Task: estimate the r2SCAN+D3(BJ) result for C4H4N8O2 (space group P2_1/c) (at 3 GPa).
Answer: lowest optical phonon at the zone centre (negative if imaginary) 68.08 cm⁻¹

Task: estimate the PET-OMat-S (machine-learned potential) result for Fe2IrAl3 (space group P4/mmm).
Answer: lowest optical phonon at the zone centre (negative if imaginary) 121.3 cm⁻¹

Task: estimate the MACE-MPA-0 (machine-learned potential) result for RbY2TlSe4 (space group P-6m2).
Answer: lowest optical phonon at the zone centre (negative if imaginary) 32.59 cm⁻¹

Q: What does PET-OMat-S (machine-learned potential) give for HfVNi4 (space group Pmmn)?
A: The lowest optical phonon at the zone centre (negative if imaginary) is 76.58 cm⁻¹.